diamond cubic Si (Fd-3m), Sn on Si's site next to interstitial F, charge 0, spin 1/2, about Cs symmetry, nucleus: Si with 3 Si at 2.33 to 2.34 Å and 1 Sn at 2.51 Å, 2.51 Å from the atom with the most spin, mean of 2 alike | HSE06 (remark: this charge is never the stable one; probably depends on the cell's size; the isotropic part lacks core polarization) | isotropic ²⁹Si hyperfine coupling a: -38.6 MHz | axial ²⁹Si hyperfine coupling b (A∥ = a + 2b): -2.85 MHz